Q: What does PBEsol ΔSCF on r2SCAN+rVV10 geometries give for a surface Hf atom (bonded to 4 O and 2 F, and to F of the adsorbate; 1.1 Å below the adsorbate-free surface's top heavy atom) beside intact adsorbed hexafluoroacetylacetone (enol) on fluorinated monoclinic HfO2(001), with 7.6 bridging F per nm² (coverage 0.95 per nm²) (remark: its lab check passed, but had no case like this; one of several forms of this termination; the surface is metastable, as it has a lower form; at best metastable, as a reacted form is lower; less sure for a transition metal in a compound)?
A: The core-level Hf 4f7/2 binding-energy shift (relative to the substrate's own line) is 0.70 eV.